Simulation summary

Task: estimate the r²SCAN+rVV10 result for a surface Si atom (bonded to 3 N, and to Br of the adsorbate; 0.4 Å above the adsorbate-free surface's top heavy atom) beside reacted HBr (split into Br (on Si) and H (on N)) on pristine β-Si3N4(10-10) (adsorbate coverage of 0.76 per nm²) (remark: other products may be lower).
Answer: length of the shortest silicon–nitrogen bond 1.69 Å, Si-N bond length (max) 1.75 Å and Si(surface)-Br(adsorbate) bond distance 2.21 Å